CaMgGe(001) [Pnma, no. 62], film 16.6 angstroms in thickness / HSEsol+SOC / ionization potential 2.63 eV
CdInGaSe2Te2 [C2, no. 5], neutral Ga on the In site, vs. pure elements, 35 atoms/cell / PBEsol / formation energy -0.06 eV
InBN2(110) [I-42d, no. 122], film 9.5 angstroms in thickness / PBEsol / ionization potential 5.08 eV
ordered Na0.5Li0.5NbTe2 [C2/m, no. 12] / HSE06 / theoretical VBM–CBM gap 0.82 eV
RuTlTeO6(11-20) [P312, no. 149], film 7.9 angstroms in thickness / HSE06 (remark: doubtful: it includes the strain energy of another functional's geometry) / surface energy per unit area 0.60 J m⁻²
ZrAuAl2 [Cmcm, no. 63] / PBEsol / Debye temperature from elastic constants 326.7 K
Pd4Ni [I4/mmm], (001) surface, 9.3 Å film / PBEsol / surface energy per unit area 1.88 J m⁻²
tristrontium silicate [I4/mcm, no. 140] / GW (G₀W₀@PBEsol) / theoretical maximum bandgap in the neighbourhood of the Fermi energy 5.739 eV / theoretical HOMO-LUMO gap 5.739 eV